DFT results

Sc12ZnIn3 [P4/mmm] / r2SCAN / number of electrons in occupied 5p states per In atom: 2.9 / indium 5p band centre (filled states only, Fermi level at zero): -1.89 eV
Cu2LiP2 [I4/mmm, #139] / r2SCAN / Vzz(Li): -0.01 ×10²¹ V/m² / Vzz(Cu): -0.81 ×10²¹ V/m² / EFG asymmetry (Cu): 0.00 / magnitude of the Cu quadrupole coupling constant: 4.32 MHz / maximum copper nuclear quadrupole resonance (NQR) frequency: 2.16 MHz / Vzz(P): 5.05 ×10²¹ V/m²
TiMoGa6 [P4/mmm] / r2SCAN / elastic constant C11: 226 GPa / elastic constant C12: 122 GPa / elastic constant C13: 60.6 GPa / elastic constant C33: 248 GPa / elastic constant C44: 80.7 GPa / elastic constant C66: 122 GPa
SnNiS [Pca21, #29] / r2SCAN / fraction of incident sunlight absorbed by an opaque specimen: 48 % / visible light transmittance of a 10 nm film: 18 % / spectral extent of optical hyperbolicity: 0.00 eV / mean ε2 over 800–2500 nm (interband only, no Drude term): 16
InGa3Al [C2/m] / r2SCAN / imaginary dielectric function ε2 (interband only) at 0.5 eV: 190 / imaginary dielectric function ε2 (interband only) at 0.75 eV: 144 / imaginary dielectric function ε2 (interband only) at 1 eV: 95 / imaginary dielectric function ε2 (interband only) at 1.25 eV: 69 / imaginary dielectric function ε2 (interband only) at 1.5 eV: 48 / imaginary dielectric function ε2 (interband only) at 2 eV: 29
TiTaAu [P4/nmm] / r2SCAN / R at λ = 450 nm: 54 % / R at λ = 550 nm: 56 % / R at λ = 633 nm: 55 % / R at λ = 650 nm: 54 %
C16H22N8NiO10 [P-1] / r2SCAN+rVV10 / net magnetization: 0.04 μ_B/atom
Rh2MoZr3 [P-3m1, #164] / r2SCAN / heat of formation: -0.60 eV/atom